Computed values

crystal; space group; functional; remark; heat of formation [eV atom⁻¹]
hexagonal RuCo5Cu2; P-6m2; PBEsol; -; 0.14
Ti3CoBi; P21/m; LDA; doubtful: it includes the strain energy of another functional's geometry; -0.25
tetragonal SnSiP2; I-42d; HSE06; doubtful: it includes the strain energy of another functional's geometry; 0.08
tetragonal HfVAg; P4/nmm; LDA; doubtful: it includes the strain energy of another functional's geometry; -0.01
orthorhombic ZrSnSe4; Imm2; optPBE-vdW; -; -0.85
In4BiTe3; I4/mmm; RPA@r2SCAN; -; -0.28
rhombohedral Cr2Ti3Hf2N7; R3m; BEEF-vdW; doubtful: it includes the strain energy of another functional's geometry; -1.28
tetragonal MoRu8; I4/mmm; LAK; doubtful: it includes the strain energy of another functional's geometry; 0.13
tetragonal CaLiGa3; I-4m2; PBEsol; -; -0.44
rhombohedral In4Al3N7; R3m; HSE06; -; -0.26
monoclinic AuOF; C2/m; r2SCAN; -; -0.25
Mg3HfCo8; P3m1; PBEsol; -; -0.12
tetragonal NpRh2Ge2; I4/mmm; r2SCAN; -; -0.80
rhombohedral SrZnC2O6; R-3; PBEsol+D3; -; -2.05
tetragonal Co5Ni3; I-4m2; PBEsol; -; 0.00
tetragonal Sr2SnMg2Se5; I4mm; MACE-MPA-0 (machine-learned potential); -; -1.32
orthorhombic Na2PdSe2; Cmc21; LDA; doubtful: it includes the strain energy of another functional's geometry; -0.82
monoclinic HfTiPtS6; Cm; rVV10; -; -1.15
hexagonal KZnP; P-6m2; PBEsol; -; -0.44
trigonal Ca3TiAl2O9; P-3m1; TPSS; doubtful: it includes the strain energy of another functional's geometry; -2.88
MgGe2; R-3m; PET-MAD-S 1.6 (machine-learned potential); -; -0.07
tetragonal V6IrCo; I4/mmm; PET-OMat-S (machine-learned potential); -; -0.25
orthorhombic TaNbAs2; Imm2; r2SCAN; -; -0.72
orthorhombic In4AlP3As2; Imm2; LDA; -; -0.28
monoclinic InFeI3; C2/m; rev-vdW-DF2; -; -0.50
GeIrF6; R-3; SevenNet-l3i5 (machine-learned potential); -; -1.75
tetragonal PbPtN; P42/mmc; PBEsol; -; 0.31
RuNiSi; P4/nmm; HSE06; doubtful: it includes the strain energy of another functional's geometry; -0.57
SiSbTe3; P1; vdW-DF-cx; doubtful: it includes the strain energy of another functional's geometry; -0.03
trigonal Ag2Mn2TiSe6; P-31m; PBEsol; -; -0.45
hexagonal V4C2SnGe; P-6m2; MACE-MPA-0 (machine-learned potential); -; -0.45
cubic NbV4Rh; F-43m; PET-OMat-S (machine-learned potential); -; -0.04